{"compound": "GeSe2 in the amorphous state", "system": "one triplet O2 molecule", "method": "r²SCAN+rVV10", "remark": "not checked against measurements; a learned potential made the glass; the search can miss sites where the gas takes an electron or reacts", "ΔE_sol (free gas → lowest-energy site, negative if exothermic, median over 5 cells) [eV]": -0.25, "ZPE-corrected solution energy at the most stable site (relative to the free gas, negative if bound, median of 5 cells) [eV]": -0.23}
{"compound": "amorphous Hf2Si2O5N2", "system": "one H2 molecule", "method": "r²SCAN on r²SCAN+rVV10 geometries", "remark": "not checked against measurements; a learned potential made the glass", "ΔE_sol (free gas → lowest-energy site, negative if exothermic, median over 5 cells) [eV]": 0.00}
{"compound": "amorphous GeS2", "system": "one CO molecule", "method": "r²SCAN+rVV10", "remark": "not checked against measurements; a learned potential made the glass", "ΔE_sol (free gas → lowest-energy site, negative if exothermic, median over 5 cells) [eV]": -0.28, "ZPE-corrected solution energy at the most stable site (relative to the free gas, negative if bound, median of 5 cells) [eV]": -0.26}
{"compound": "MgSiO3 in the amorphous state", "system": "one He atom", "method": "r²SCAN+rVV10", "remark": "not checked against measurements; a learned potential made the glass", "ΔE_sol (free gas → lowest-energy site, negative if exothermic, median over 5 cells) [eV]": 0.01, "ZPE-corrected solution energy at the most stable site (relative to the free gas, negative if bound, median of 5 cells) [eV]": 0.05}